DFT results

formula	symmetry	method	modulus of rigidity [GPa]	elastic modulus [GPa]	expt.
B₂O₃	C2/c, monoclinic	r2SCAN+rVV10	46	109	B2O3 (amorphous): shear modulus = 6.9 GPa, Young's modulus = 17.4 GPa (293 K)
YbRhAs	P-62m	DFT (r2SCAN)	61	156	-